First-principles data

crystal  symmetry  functional  result
CdZnTe2  R3m, No. 160  r2SCAN+rVV10  V_zz at the Cd nucleus -0.56 ×10²¹ V/m²; η_Q(Cd) 0.00; V_zz at the Zn nucleus -0.48 ×10²¹ V/m²; η_Q(Zn) 0.00; magnitude of C_Q(Zn) 1.41 MHz; position of the highest-frequency peak in the zinc NQR spectrum 0.423 MHz
Fe12NiGe3  Pm-3m, No. 221  r2SCAN meta-GGA  heat of formation 0.0 eV per atom
Cs2EuMgSb2  P-4m2, No. 115  HSE06 hybrid DFT  calculated E_g (direct) 1.56 eV
Cu2Si  C2/c, No. 15  r2SCAN meta-GGA  single-crystal elastic constant C46 1.6 GPa